alpha-arsenic selenide, point defect Pb_As, occupying 4e with 3 Se neighbours at an average 2.43 Å by r2SCAN+rVV10 → Bader charge on Pb for defect charge state q = +1 0.95 e, Bader charge on Pb for defect charge state q = -1 0.85 e
elementary step Si₂H₆(ads) + Br(ads) → SiH₃SiH₂(ads) + HBr(ads) on Si-terminated Mo₃Si(110) at a precoverage of 7.4 Br nm⁻², A = 1.35 nm² by optB88-vdW//rev-vdW-DF2 (remark: the same calculation in rev-vdW-DF2 missed its lab check on clean surfaces' barriers; the layer rearranges into a higher form than its reference, and a lower one may exist; the barrier may be too low, as DFT didn't follow the whole path) → activation energy relative to the separately adsorbed reactants 1.45 eV
gas-phase dissociative ionization e⁻ + SiF(NMe2) → SiF + NMe2⁺ (rearranged) + 2 e⁻ by r2SCAN-D4//ωB97X-D3(BJ) (remark: not checked against measurements) → E_th (thermochemical, 0 K) 9.96 eV
Ti2N (P42/mnm), Ca migration by the vacancy mechanism, on Ti's site, paired with a vacancy of Ti by PBEsol on r2SCAN geometries (remark: not checked against measurements) → E_b(solute–vacancy), with E_b > 0 for attraction 0.35 eV
In-Ga-Zn oxide (amorphous, 1:2:1 metal atomic ratio), O atom (bonded to 3 Ga and 1 Zn; 3.63 Å from the defect) at an O vacancy (charge 0; the missing O was bonded to 2 Ga and 2 Zn; nearest metals Ga at 1.3 Å, Zn at 1.8 Å, Zn at 2.0 Å, Ga at 2.4 Å and Ga at 3.2 Å) by LAK on r2SCAN geometries (remark: such values missed their lab check; a learned potential made the glass; includes a lasting rearrangement of the glass) → C_Q (e²qQ/h) of ¹⁷O 3.34 MHz
a-In-Ga-O (In:Ga = 1:2) containing an H_i defect, S8 (180-atom structural model) by r2SCAN + transition-state theory (remark: a learned potential made the glass; not checked against measurements) → ratio of proton to deuteron diffusion coefficients at 100 °C 1.5, ratio of proton to deuteron diffusion coefficients at 200 °C 1.4, ratio of proton to deuteron diffusion coefficients at 300 °C 1.4
amorphous ternary oxide containing indium and zinc in a mole ratio of 2 to 1, O atom (of a hydroxyl; neighbours In at 2.13 Å (which has 5 O), Zn at 2.25 Å (4 O), In at 2.28 Å (6 O); H at 1.018 Å; 1.02 Å from the defect) at interstitial H (charge +1; as a hydroxyl; nearest metals In at 2.5 Å, In at 2.6 Å, Zn at 2.7 Å, In at 2.8 Å and Zn at 2.9 Å), 1 eV line broadening, absolute energy scale set by the measured peak of ZnO by r2SCAN with half a core hole (remark: not checked against measurements; a learned potential made the glass) → O K-edge σ_abs at peak 1 of 2 0.85 Mb, O K-edge XAS peak cross-section (peak 2 of 2) 1.34 Mb
silicon (Si), Ga_Si-Crᵢ pair, charge +1, spin 2, about Cs symmetry, nucleus: Si with 3 Si at 2.34 to 2.39 Å, 1 Ga at 2.45 Å and 1 Cr at 2.76 Å, 2.76 Å from the atom with the most spin by HSE06 hybrid DFT → atomic spin population (Voronoi partitioning) 0.054 electrons, net s-electron spin within the atom's projector augmented-wave sphere 0.002 electrons, net p-electron spin within the atom's projector augmented-wave sphere 0.012 electrons, N_d↑ − N_d↓ in the atom's PAW sphere 0.003 electrons
H-terminated Ge(111) (one H per top-layer Ge atom), Hf atom (in C6H18HfN3; bonded to 3 N, and to Ge of the surface) of the adsorbed product of the step Ge-H* + Hf(NMe2)4 → Ge-Hf(NMe2)3* + HNMe2, adsorbed at an areal density of 0.80/nm² by r2SCAN on r2SCAN+rVV10 geometries (remark: the product may have lower forms; less sure, as electrons probably drifted into a level that the hole pulls down) → Bader charge of Hf with the core hole (hole charge included) 2.00 e, adsorbate's uptake of Bader electrons in response to core ionisation (overstates the charge transfer) 0.43
clean (010)-oriented β-Ga₂O₃ surface, etch step HCl(g) → Cl (on 2 Ga) + H (on 1 O) (HCl splitting its H-Cl bond, starting over Ga and O), in-plane cell area of 1.37 nm² by r2SCAN+rVV10 (remark: not checked against measurements; no saddle was found; the surface is metastable, as it has a lower form) → energy barrier measured from the path's initial state 0.00 eV
In-Ga-Zn oxide (amorphous, 1:4:1 metal atomic ratio), O atom (bonded to 2 In, 1 Ga and 1 Zn; 2.52 Å from the defect) at an O vacancy holding one H (charge -1; as H on metal; the missing O was bonded to 1 In and 2 Ga; nearest metals In at 1.7 Å, Ga at 1.9 Å, Ga at 1.9 Å, Ga at 3.2 Å and Ga at 3.6 Å) by LAK on r2SCAN geometries (remark: such values missed their lab check; a learned potential made the glass; metals trap two of the electrons, and in HSE06 such forms are almost never as stable as charge +1) → C_Q (e²qQ/h) of ¹⁷O -2.62 MHz
α-cristobalite SiO₂(101) with a single-silanol surface concentration of 4.9 × 10¹⁴ cm⁻², reaction O-Al(OiPr)2* + H2O → O-Al(OH)(OiPr)* + iPrOH (co-reactant's ligand exchange; following O-H* + Al(OiPr)3 → O-Al(OiPr)2* + iPrOH; the grafted Al is bonded to one O and one OH of the surface), simulation cell of area 1.63 nm² by HSE06-D3(BJ)//r2SCAN+rVV10 with a ωB97M-V cluster correction (remark: r2SCAN+rVV10 missed its lab check on barriers) → energy barrier relative to the adsorbed reactants 0.40 eV, ΔE‡ relative to separated reactants -0.55 eV, reverse barrier from the adsorbed products 0.25 eV
Ni at the (20-21)[1-210] symmetric tilt grain boundary in hcp Ru, one solute atom per 0.72 nm² by r2SCAN meta-GGA (remark: not checked against measurements; the host has moments that may be an artifact) → FS segregation energy with the solute in its most stable site on either fracture surface, substitutional site in bulk Ru as zero (negative = bound) -0.75 eV
zirconium monocarbide (ZrC) (Fm3̄m, cubic), point defect Au_Zr by optB86b-vdW on r2SCAN geometries (remark: not checked against measurements) → dissolution energy of Au with elemental bulk Au and Zr as reference states 6.90 eV
H-passivated diamond(111), one H on each top C atom, etch step (*C)3CH + HF(g) → (*C)2CHF + *CH (HF breaking the C-C back bond), in-plane cell area of 0.88 nm² by rev-vdW-DF2//r2SCAN+rVV10 (remark: not checked against measurements) → adsorption energy of the pre-reaction complex (negative if exothermic) -0.10 eV, reaction energy ΔE_r (product relative to isolated reactants) 5.01 eV
niobium disilicide (NbSi₂) (P6₂22, hexagonal), point defect Auᵢ by r2SCAN meta-GGA (remark: not checked against measurements) → heat of solution of Au from bulk gold 4.02 eV